DFT results

crystal	symmetry	case	theory	remark	total (electronic + ionic) dielectric constant	measured
diamond (C)	-	+3.6% shear strain between [110] and [001]	GGA-PBEsol	-	5.9	unstrained C (diamond, Fd-3m): static permittivity = 5.7 (dc)
TaNaS3	R3c, rhombohedral	-	GGA-PBE	doubtful	44.8	-